Calculated properties

## VSnMg2O6 in P1, temperature: 600 K
r2SCAN+U results
lattice thermal conductivity: 4.7 W/(m K)
isotopically pure lattice thermal conductivity: 4.7 W/(m K)
lattice thermal conductivity in 100 nm grains: 3.6 W/(m K)
lattice thermal diffusivity: 1.3 mm²/s
isochoric heat capacity: 3.63 MJ/(m³ K)
heat capacity weighted anharmonic linewidth percent of frequency: 3.5

## La3SbO3 in C2/m, at 600 K
r2SCAN results
lattice thermal conductivity: 1.4 W/(m K)
isotopically pure lattice thermal conductivity: 1.4 W/(m K)
lattice thermal conductivity in 100 nm grains: 1.2 W/(m K)
lattice thermal diffusivity: 0.77 mm²/s
isochoric heat capacity: 1.81 MJ/(m³ K)
heat capacity weighted anharmonic linewidth percent of frequency: 7.2